Computed values

We ran MS0 on Ag2CdGeTe4 (I-42m) and found that its atomic volume is 31.5 A^3/atom.

When ordered Mg0.2Cd0.8Te (I-4) is calculated with r²SCAN, the softest optical mode frequency at q = 0 (negative if unstable) is 41.64 1/cm, the average lattice thermal conductivity at room temperature is 4.615 W/m·K, the κ_L (⊥ c, 300 K) is 4.766 W/m·K and the mean κ_lat of the monoisotopic crystal at room temperature is 4.676 W/m·K.